Computed values

Within ωB97X-D3(BJ), the product complex of the gas-phase reaction CoCp(CO)2 + Si(NH2)4 → Co(NH2)(CO)2 + Si(NH2)3(cyclo[CHCHCHCHCH]) (singlet; second reactant: a molecular model of an amino group; surface modeled: silicon nitride) is found to have a Co-C distance (bond that the reaction breaks) of 2.67 Å, a Co-C Mayer bond order (bond that the reaction breaks) of 0.20, a Si-N distance (bond that the reaction breaks) of 1.95 Å, a Si-N Mayer bond order (bond that the reaction breaks) of 0.76, a Co-N distance (bond that the reaction forms) of 1.95 Å and a Co-N Mayer bond order (bond that the reaction forms) of 0.62. Within PBE0-D3(BJ)/SMD//B3LYP-D4, the reaction HCl + Si(OH)3(SiH3) → SiCl(OH)3 + SiH4 in aqueous solution (1 M undissociated species in pure water, implicit solvent only) (remark: checked against only a few measurements) is found to have a Gibbs energy of reaction at 25 °C of -105.2 kJ/mol. Within r²SCAN+rVV10, the reaction HF(g) → HF(surface, split or whole) on AlN(10-10), with one OH on each top Al and one H on each top N, after adsorbing 1.1 HF per nm² (0.93 nm² supercell) (remark: not checked against measurements; a rebuilt layer, which a real surface needn't reach; the starting surface has a lower form) is found to have a mean reaction energy (from zero up to this coverage) of -2.46 eV. the antipolar Pbca phase of Hf0.5Zr0.5O2 with 9.38% of anion sites occupied by N and 4.69% of O sites left vacant for charge compensation (σ = 0, single SQS configuration, Hf16Zr16O55N6) was studied in LDA (remark: not checked against measurements; a more distorted form of the stress-free polar phase is lower), where its energy relative to the polar Pca21 phase equals -17.2 meV per formula unit. Within harmonic transition-state theory on r²SCAN+rVV10//rev-vdW-DF2, the elementary step CH2CH* + * → CH2C* + H* on Mo(321) (remark: the same calculation in rev-vdW-DF2 missed its lab check on barriers) is found to have a log10 of the forward rate constant in s⁻¹ (200 °C) of 9.8, a log10 of the forward rate constant in s⁻¹ (300 °C) of 10.5, a log10 of the forward rate constant in s⁻¹ (400 °C) of 10.9 and a log10 of the backward rate constant in s⁻¹ (300 °C, per site at unit coverages) of 4.3. V_O near the interface of orthorhombic Hf0.5Zr0.5O2 with its (100) face on amorphous SiO2 (2.1 Å from interface 2 in a-SiO2, coordinated by 2 Si) was studied in HISS (remark: one site in one model; shallow levels aren't counted), where its stable charge with the Fermi level at the VBM of orthorhombic Hf0.5Zr0.5O2 equals 2 e and its stable charge with the Fermi level at the CBM of orthorhombic Hf0.5Zr0.5O2 equals 0.00 e. CH3NH2* → CH3* + NH2* on Al/Rh-terminated RhAl(110) was studied in r²SCAN+rVV10//rev-vdW-DF2 (remark: not checked against measurements), where its reaction energy (each species adsorbed separately) equals -0.13 eV. Within rev-vdW-DF2, gaseous Zr(C8H11)2Cl2 (C8H11 has SMILES Cc1c[c-](C)cc1C) (from the crystal with space group C2/c, 2 formula units per primitive cell) is found to have a dipole moment of 4.46 D, a mean Zr-Cl bond length of 2.436 Å and a mean Zr-C bond length of 2.541 Å. Within RPBE + a wind-force scattering model, the jump of one host Ca atom into a neighboring Ca vacancy in CaSi (Cmcm) (3.9 Å jump with fractional vector 0, 0, -1) (remark: the same calculation in r2SCAN missed its lab check; the calculated sign isn't robust) is found to have an electron-wind coefficient K, the wind's effective charge times the resistivity (negative if pushed along the electron flow) (current along the jump) of -33 μΩ cm. Within scalar-relativistic ωB97M-V, an isolated neutral Fe–Ru atom pair (zero of energy at infinitely separated atoms, lowest electronic state obtained) (remark: not checked against measurements) is found to have an interaction energy (0.6 Å apart) of 996.8 eV, an interaction energy (0.7 Å apart) of 535.1 eV, an interaction energy (0.8 Å apart) of 299.1 eV, an interaction energy (0.9 Å apart) of 173.6 eV, an interaction energy (1 Å apart) of 102.4 eV and an interaction energy (1.1 Å apart) of 60.15 eV. An O atom (bonded to 3 In and 1 Ga; 3.70 Å from the defect) at interstitial H (charge +1; as a hydroxyl; nearest metals Zn at 2.5 Å, In at 2.6 Å, Ga at 2.9 Å, Zn at 2.9 Å and Zn at 3.1 Å) in amorphous InGaZnO4 cooled from the melt at 3 K/ps was studied in r²SCAN (remark: such values missed their lab check; a learned potential made the glass; includes a lasting rearrangement of the glass; the sign means little, as η is near 1), where its quadrupole coupling C_Q of ¹⁷O equals -2.00 MHz and its field-gradient asymmetry η equals 0.92. The etch step (*O)2Si(OH)2 + HF(g) → (*O)SiF(OH)2 + *OH (HF breaking the Si-O back bond; once the site has reacted with 1 H2O) on a-SiO2 (4.1 OH/nm²) (scission of the 1.63 Å bond at the Si with starting Si-O bonds of 1.61, 1.63, 1.63 and 1.63 Å, in-plane cell area 1.45 nm²) was studied in RPBE//r²SCAN+rVV10 (remark: r2SCAN+rVV10 missed its lab check on barriers; one patch of a glass that a learned potential made; one site of one small amorphous model; the surface is metastable, as it has a lower form), where its activation barrier (from the adsorbed state) equals 1.42 eV, its transition-state energy (relative to the separated reactants) equals 1.15 eV and its reverse barrier equals 1.47 eV. Within PBEsol + Boltzmann transport with electron-phonon scattering, Heusler InNi2Mg (remark: the same calculation in r2SCAN missed its lab check on Hall coefficients for a constant mean free path; the functionals disagree on the Hall coefficient's sign) is found to have an ordinary weak-field Hall coefficient at 295 K (negative if electron-like) of -0.233 ×10⁻¹⁰ m³/C and a phonon-limited Hall mobility at 295 K of 3.8 cm²/(V s). The complex formed by interstitial hydrogen and interstitial hydrogen in zircon-type ZrSiO4 (most favourable atomic arrangement for each defect charge) was studied in r²SCAN (remark: not checked against measurements), where its lowest principal value of the elastic dipole (positive if it expands the crystal) (charge 0) equals 1.0 eV, its middle principal value of the elastic dipole (positive if it expands the crystal) (charge 0) equals 3.2 eV and its highest principal value of the elastic dipole (positive if it expands the crystal) (charge 0) equals 9.0 eV. a shorted capacitor of tetragonal (P4mm) KNbO3 (001) between Co-ended CoAl(001) electrodes (17 cation planes thick, ending in NbO2, CsCl-type CoAl strained to fit the film, abrupt single-domain model) was studied in r²SCAN+rVV10 (remark: the same calculation in HSE06 missed its lab check; sensitive to the k-mesh; carriers spilled into the film in r2SCAN+rVV10, so barriers and fields reflect a pinned band edge, not the interface), where its electron barrier (interface that the polarization points away from) equals 0.48 eV, its electron barrier (interface that the polarization points toward) equals -0.34 eV, its hole barrier (interface that the polarization points away from) equals 1.49 eV and its hole barrier (interface that the polarization points toward) equals 2.32 eV. Within LC-ωPBE-D3(BJ)/SMD//B3LYP-D4, aqueous Si–Si bond cleavage in SiH(SiH3)2-SiH3 (a cluster model of silicon) by H2O with the assistance of NH3 (3 extra explicit H2O, [etchant] = 1 M, associative pathway) (remark: this method missed its lab check) is found to have a Gibbs energy barrier at 25 °C (largest rise from the reactants or any minimum reached first) of 113.3 kJ/mol and a log10 of the Eyring rate per bond in s⁻¹ (25 °C, 1 mol/L of etchant) of -7.1.